First-principles data

Calculations on Nb substituting for Ti (NbTi) in TiSe2 (titanium diselenide) (C2/m) (1/12 substitution) with HSE06+D3(BJ) yield a DOS near E_F (about ±0.4 eV) of 0.235 states/eV per atom. Calculations on CdO4Pd3 (Pm-3n) with rev-vdW-DF2 yield a DOS near E_F (about ±0.4 eV) of 0.208 states/eV per atom. Calculations on TaCuAl2 (P4/mmm) with HSE06 yield a DOS near E_F (about ±0.4 eV) of 0.191 states/eV per atom. With r2SCAN, we obtain for CaNb2Ru3 (P4/mmm) a DOS near E_F (about ±0.4 eV) of 0.574 states/eV per atom.